DFT results

Crystal; Space group; Method; Mean distance between the sodium site and the 9 closest atoms [angstrom]
Au3NaS2; C2/m; PBE; 3.195